* PbHf(BO3)2 (R-3), temperature: 300: DFT (r2SCAN) lattice thermal conductivity in r2SCAN at 300 K in the best direction 2.84 W/(m K), mean lattice thermal conductivity with one isotope of each element at 300 K by the Boltzmann equation in r2SCAN 2.58 W/(m K), share of the heat-carrying phonons' scattering that is by four-phonon collisions at 300 K by the Boltzmann equation in r2SCAN 16.6 %, free path beyond which half of the heat is carried at 300 K by the Boltzmann equation in r2SCAN 5.7 nm, lattice thermal conductivity along a at 300 K by the Boltzmann equation in r2SCAN 2.84 W/(m K), lattice thermal conductivity along b at 300 K by the Boltzmann equation in r2SCAN 2.84 W/(m K)
* BaCaMgWN4 (P-1): DFT (r2SCAN) lattice thermal conductivity in r2SCAN at 300 K in the best direction 5.44 W/(m K)
* LaYO2(O2) (Cm): DFT (r2SCAN) lattice thermal conductivity in r2SCAN at 300 K in the best direction 9.36 W/(m K)
* BaPbHf2(BO3)4 (R-3c): DFT (r2SCAN) lattice thermal conductivity in r2SCAN at 300 K in the best direction 1.91 W/(m K)
* Ca3As2O6 (R-3): DFT (r2SCAN) lattice thermal conductivity in r2SCAN at 300 K in the best direction 4.51 W/(m K)
* sillimanite (Al2SiO5) (Pnma): DFT (r2SCAN) lattice thermal conductivity in r2SCAN at 300 K in the best direction 29.77 W/(m K)